TaW in Cmmm
functional: EAM (force field)
remark: without LO-TO splitting
highest zone-center phonon: 198 cm⁻¹